Simulation summary

O vacancy with 2 of its neighboring O swapped for 2 N, near the a-Al2O3/a-InGaZnO4 interface, z = 1.2 Å into amorphous Al2O3, with z = 0 at interface 1; HSE06 (remark: one site in one model); net magnetic moment (spin only) in charge state 0: 0.00 μB
O vacancy in the near-interface region of SiO2 on polar-face 4H-SiC, amorphous SiO2 on 4H-SiC(000-1) (C face), interface no. 2, 5.3 Å from the interface into the SiO2, site with 2 Si nearest neighbours; HSE06 (remark: one site in one model); net magnetic moment (spin only) in charge state +2: 0.00 μB; shortest Si-Si distance across the vacancy in charge state +2: 4.90 Å
germanium dangling bond with two Ge neighbors and one O neighbor, near the interface between Ge(001) and HfO2, depth 0.3 Å in the Ge, lower (001) face against HfO2, interface 2; HSE06 (remark: one site in one model); net magnetic moment (spin only) in charge state -1: 0.00 μB; d_min of the Ge atom (bond to O, q = -1): 2.015 Å; IAO partial charge on Ge (charge state -1): 0.39 e
near-interfacial oxygen vacancy in the HfO2/Si(001) system, interface 2 between the lower (001) face of Si and amorphous HfO2, 4.2 Å into the HfO2, 3 Hf nearest neighbours; HSE06 (remark: one site in one model); net magnetic moment (spin only) in charge state +1: 1 μB; shortest Hf-Hf distance across the vacancy in charge state +1: 3.46 Å; largest Hirshfeld atomic magnetic moment, on Hf, in charge state +1: 0.31 μB
oxygen interstitial near the heterointerface of an amorphous Al2O3 film on amorphous InGa3Zn2O8, 0.9 Å into the amorphous InGa3Zn2O8 from interface 2, bonded to 1 Al + 1 Ga + 1 O at charge +2, bonded to 1 Ga + 1 In + 1 Zn at charge -2; HSE06 (remark: one site in one model; the defect moves or rebonds away from this site; its depth differs with its charge); net magnetic moment (spin only) in charge state -1: 1 μB; d_min of the O atom (bond to Ga, q = -1): 1.887 Å; IAO partial charge on O (charge state -1): -0.88 e; largest Hirshfeld atomic magnetic moment, on O, in charge state -1: 0.48 μB
hydrogen interstitial (H_i) in the vicinity of the Si(001)–SiO2 interface (structural model 2), depth of 5.3 Å in amorphous SiO2 from interface 1, 1 O neighbor(s) in charge state +1, 1 Si neighbor(s) in charge state -1; HSE06 (remark: one site in one model); net magnetic moment (spin only) in charge state +1: 0.00 μB; d_min of the H atom (bond to O, q = +1): 0.977 Å; IAO partial charge on H (charge state +1): 0.45 e
pristine free-standing h-BN monolayer with one B atom on its surface, at its landing site; r2SCAN+rVV10; net spin magnetisation: 1 μB
Cl substituting for S in an isolated 2H-WS2 monolayer biaxially compressed by 2%; HSE06 (remark: such sites, shapes and spins missed their lab check); total magnetic moment (spin only) in charge state +1: 0.0 μB; d_min(Cl–W) in charge state +1: 2.44 Å; net Bader charge of Cl in the +1 charge state: -0.52 e; total magnetic moment (spin only) in charge state 0: 1 μB; d_min(Cl–W) in charge state 0: 2.48 Å; net Bader charge of Cl in the 0 charge state: -0.55 e
Sn on Ga's site in free-standing monolayer GaTe; HSE06 (remark: such sites, shapes and spins missed their lab check); total magnetic moment (spin only) in charge state +1: 0.0 μB; d_min(Sn–Ga) in charge state +1: 2.67 Å; net Bader charge of Sn in the +1 charge state: 0.59 e; total magnetic moment (spin only) in charge state 0: 1 μB; d_min(Sn–Ga) in charge state 0: 2.74 Å; net Bader charge of Sn in the 0 charge state: 0.56 e
Ge vacancy near the interface of pseudomorphic Si0.75Ge0.25 on Si(001), d = 2.1 Å from interface 1 into Si0.75Ge0.25, NN: 4 Si; HSE06 (remark: one site in one model); net magnetic moment (spin only) in charge state +2: 0.00 μB; shortest Si-Si distance across the vacancy in charge state +2: 3.82 Å
near-interfacial nitrogen vacancy in the Si3N4/Si(111) system, 3.6 Å from interface 2 in a-Si3N4, coordinated by 3 Si; HSE06 (remark: one site in one model; the carrier is trapped on other atoms nearby); net magnetic moment (spin only) in charge state +2: 1 μB; shortest Si-Si distance across the vacancy in charge state +2: 2.95 Å; largest Hirshfeld atomic magnetic moment, on Si, in charge state +2: 0.47 μB
interstitial O near the interface of amorphous HfO2 on amorphous InGaZn4O7, 3.1 Å into the amorphous InGaZn4O7 from interface 1, bonded to 1 Ga + 1 In + 2 Zn at charge 0, bonded to 1 Ga + 1 In + 2 Zn at charge -2; HSE06 (remark: one site in one model); net magnetic moment (spin only) in charge state -1: 1 μB; d_min of the O atom (bond to Ga, q = -1): 1.943 Å; IAO partial charge on O (charge state -1): -1.04 e; largest Hirshfeld atomic magnetic moment, on O, in charge state -1: 0.56 μB
zinc substituting for tin in a free-standing black-phosphorus-like puckered SnS monolayer; HSE06 (remark: such sites, shapes and spins missed their lab check); total magnetic moment (spin only) in charge state -2: 0.0 μB; d_min(Zn–S) in charge state -2: 2.31 Å; net Bader charge of Zn in the -2 charge state: 0.95 e
N_2O≡Si dangling bond near the Si(001)/Si2N2O interface, z = 3.4 Å into amorphous Si2N2O, with z = 0 at interface 2; HSE06 (remark: one site in one model); net magnetic moment (spin only) in charge state -1: 0.00 μB; d_min of the Si atom (bond to O, q = -1): 1.708 Å; IAO partial charge on Si (charge state -1): 1.04 e
O vacancy near an interface of the HfO2/SiO2/Si(001) stack, 4.5 Å from interface 2 (first SiO2/HfO2 interface), on the a-HfO2 side, 3 Hf in the site's coordination shell; HSE06 (remark: one site in one model); net magnetic moment (spin only) in charge state +2: 0.00 μB; shortest Hf-Hf distance across the vacancy in charge state +2: 3.77 Å
one Cl atom on free-standing monolayer h-BN with a divacancy, at the penetration transition state; r2SCAN+rVV10 (remark: bonds of the sheet break open); net spin magnetisation: 1 μB
Si dangling bond back-bonded to three Si atoms near the interface of a Si(001)/SiO2/Al2O3 stack, depth 0.7 Å in the Si, lower (001) face against SiO2, interface 4; HSE06 (remark: one site in one model); net magnetic moment (spin only) in charge state -1: 0.00 μB; minimum bond length at the Si atom (Si–Si bond), charge state -1: 2.366 Å; IAO partial charge on Si (charge state -1): -0.32 e
F-decorated O vacancy near the interface of amorphous SiO2 on amorphous InGaZnO4 (interface model 2), z = 6.4 Å into amorphous InGaZnO4, with z = 0 at interface 2; HSE06 (remark: one site in one model); net magnetic moment (spin only) in charge state +1: 0.00 μB; d_min of the F atom (bond to Zn, q = +1): 2.064 Å; IAO partial charge on F (charge state +1): -0.55 e
O vacancy near the interface of SiO2 on Si3N4, 2.7 Å from interface 1 in a-SiO2, coordinated by 2 Si; HSE06 (remark: one site in one model); net magnetic moment (spin only) in charge state -1: 1 μB; shortest Si-Si distance across the vacancy in charge state -1: 3.30 Å; largest Hirshfeld atomic magnetic moment, on Si, in charge state -1: 0.40 μB
one C atom on free-standing monolayer h-BN with a single B vacancy, at the transition state for passing through; HSE06-D3(BJ) on r2SCAN+rVV10 geometries; net spin magnetisation: 1 μB; computed E_gap(Γ) for a sheet supercell of 71 atoms: 1.99 eV
near-interfacial nitrogen vacancy in the Si4O5N2/Si(001) system, 0.6 Å deep on the Si side of interface 1, 3 Si bonds at the site; HSE06 (remark: one site in one model; the carrier is trapped on other atoms nearby); net magnetic moment (spin only) in charge state 0: 1 μB; shortest Si-Si distance across the vacancy in charge state 0: 2.35 Å; largest Hirshfeld atomic magnetic moment, on Si, in charge state 0: 0.36 μB
an O vacancy near the interface of amorphous Al2O3 on amorphous SiO2, 4.1 Å into the amorphous Al2O3 from interface 2, at a site bonded to 3 Al; HSE06 (remark: one site in one model); net magnetic moment (spin only) in charge state 0: 0.00 μB; shortest Al-Al distance across the vacancy in charge state 0: 2.68 Å
hydrogen interstitial near the heterointerface of an amorphous HfO2 film on amorphous InGaZnO4, 1.9 Å from interface 1 in a-InGaZnO4, bonded to 1 O for q = +1 and to 1 O for q = -1; HSE06 (remark: one site in one model; its depth differs with its charge); net magnetic moment (spin only) in charge state +1: 0.00 μB; d_min of the H atom (bond to O, q = +1): 0.967 Å; IAO partial charge on H (charge state +1): 0.38 e
a Ge dangling bond (backed by three Ge) near the interface of GeO2 on Ge(001) (model 2), 2.3 Å into the Ge from interface 1; HSE06 (remark: one site in one model); net magnetic moment (spin only) in charge state 0: 1 μB; minimum bond length at the Ge atom (Ge–Ge bond), charge state 0: 2.405 Å; IAO partial charge on Ge (charge state 0): -0.03 e; largest Hirshfeld atomic magnetic moment, on Ge, in charge state 0: 0.52 μB